Calculated properties

RPBE//rev-vdW-DF2 run on reaction Ru(dmbd)(CO)3* → Ru(CH3C(CH)C(CH2)CH3)(CO)3* + H* on Ru(0001) precovered with 7.5 O per nm², 1.59 nm² cell, dmbd: 2,3-dimethylbutadiene finished: energy of the transition state relative to the gas-phase reactant = 1.62 eV
r2SCAN+rVV10//rev-vdW-DF2 run on MoO2Br2* → MoOBr2* + O* on Mo(110) already carrying 5.3 × 10¹⁴ Br adatoms/cm², simulation cell of 1.12 nm² in the surface plane (remark: the same calculation in rev-vdW-DF2 missed its lab check on clean surfaces' barriers; the saddle has no imaginary mode on a rigid slab; the layer rearranges into a higher form than its reference, and a lower one may exist) finished: energy of the transition state relative to the gas-phase reactant = -3.97 eV, energy of the transition state less that on the clean surface, both relative to the gas = 1.73 eV